First-principles data

When a Zn atom (neighbours O at 1.86, 1.90, 2.17 and 2.21 Å; nearest metal Zn at 2.75 Å; 2.64 Å from the defect) at an O vacancy holding one H (charge 0; as H on metal; the missing O was bonded to 1 In, 2 Ga and 1 Zn; nearest metals Ga at 1.8 Å, In at 2.5 Å, Ga at 2.6 Å, Zn at 2.6 Å and Zn at 3.3 Å) in underdense amorphous InGaZnO$_4$ of density 5.53 g/cm³ is calculated with r²SCAN (remark: a learned potential made the glass; it may ionize in a larger cell; this form is never the stable one in HSE06), the s contribution to the local spin moment in the PAW sphere is 0.002 electrons, the p-orbital spin population in the atom's PAW sphere is 0.014 electrons and the local d spin magnetization in the PAW sphere is 0.029 electrons.